First-principles data

SiOCH(CH<sub>2</sub>N(CH<sub>3</sub>)<sub>2</sub>)(CH<sub>3</sub>)* on Ni-terminated δ-Ni<sub>2</sub>Si(100) (b < a < c setting); rev-vdW-DF2; oxygen–silicon bond length in the adsorbate: 1.66 Å
SiH<sub>2</sub>OC(CH<sub>3</sub>)(CHC(CH<sub>3</sub>)(O)) adsorbate on Ru(0001); rev-vdW-DF2; oxygen–silicon bond length in the adsorbate: 1.75 Å; length of the longest Si-H bond within the adsorbed species: 1.79 Å